a single Cl adatom on bare NiAl(110) by r2SCAN+rVV10 → distance to the nearest Al atom (at the easiest hop's saddle) 2.33 Å, height above the clean surface's outermost atom (at the easiest hop's saddle) 1.89 Å, Bader charge (at the easiest hop's saddle) -0.75 e, magnitude of its Hirshfeld spin moment (at the easiest hop's saddle) 0.00 μB
amorphous InGaZnO4 (cooled at 3 K/ps), Ga atom (bonded to 4 O; 3.69 Å from the defect) at an O vacancy with one H 2.2 Å away (charge -1; as H on metal; the missing O was bonded to 2 Ga and 1 Zn; the metals nearest to the vacant site are Ga at 1.6 Å, Ga at 1.6 Å, Zn at 2.1 Å, Ga at 3.2 Å and Zn at 3.4 Å) by HSE06 on r2SCAN geometries (remark: such values missed their lab check; a learned potential made the glass; metals trap two of the electrons, and in HSE06 such forms are almost never as stable as charge +1) → quadrupole coupling C_Q of ⁷¹Ga -21.5 MHz
reaction Ir(cod)(Cp)* → Ir(cyclo[CCHCHCHCH])(cod)* + H* on Ir(111) precovered with 7.4 O per nm², 1.61 nm² cell, cod: 1,5-cyclooctadiene by harmonic transition-state theory on RPBE//rev-vdW-DF2 (remark: the barrier may be too high, as the path starts above the reactants' lowest state; may be too fast, as any rise to the separated fragments isn't counted; the reactant is unbound in this method, so this means little) → log10 of the forward rate constant in s⁻¹ (200 °C) 1.8, log10 of the forward rate constant in s⁻¹ (300 °C) 3.8, log10 of the forward rate constant in s⁻¹ (400 °C) 5.2
Al [Fm-3m], Co_Al + N_i defect complex, 108-site supercell, 3.46 Å apart, sharing 2 host neighbours, N beside 4 Al by DFT-r2SCAN → magnetic moment of Co 0.02 μB, magnetic moment of N 0.00 μB
wurtzite GaN [P63mc], interstitial Rh, charge 0, spin 1/2, about C1 symmetry, nucleus: Rh with 3 N at 1.92 to 2.29 Å and 5 Ga at 2.21 to 2.62 Å, part of the defect and with the most spin by r2SCAN on HSE06 geometries (remark: transition-metal guests' couplings missed their lab check; the orbital term is left out, and may be large) → isotropic ¹⁰³Rh hyperfine coupling a 45.9 MHz, axial ¹⁰³Rh hyperfine coupling b (A∥ = a + 2b) 17.5 MHz
bare Rh(111), ordered monolayer of the carboxylic acid C5H10O2 (R-COOH → RCOO* + ½ H2, R = butyl), 4.6 molecules per nm², 2 per cell by rev-vdW-DF2 (remark: not checked against measurements) → reaction energy per molecule (from the uncoated surface and the gas, negative if favourable) -1.15 eV, reaction energy per area (from the uncoated surface and the gas, negative if favourable) -5.3 eV/nm², work function of the uncoated surface 5.46 eV
short-circuited Mo(110)/Pca2_1-ZrO2(001)/Mo(110) heterostructure, 8 cation planes thick, bcc Mo strained to fit the film, abrupt single-domain model, polarization counted from cubic fluorite, with 1/2 O added and 1/2 H added for each outermost cation at its top interface by PBEsol on r2SCAN+rVV10 geometries (remark: not checked against measurements) → difference between the polarities in the two interfaces' mean electron barrier (polarized up minus down) 0.06 eV, energy difference between the polarities (polarized up minus down) -0.14 J/m²
GeSe2 in non-crystalline form, reaction Se-Se + HCl → Se-Cl + H-Se of one molecule with one Se-Se bond, at one 2.35 Å bond picked as typical, with the attacked Se bonded to 1 Se and 1 Ge, and the leaving Se to 1 Se and 1 Ge at an angle of 99° to the bond, at the transition state by r2SCAN+rVV10 (remark: a learned potential made the glass; other bonds change too) → distance from the attacked Se to the leaving Se 3.54 Å, distance from the attacked Se to the molecule's Cl 3.18 Å, distance from the molecule's Cl to the transferred H 1.46 Å, distance from the leaving Se to the transferred H 1.88 Å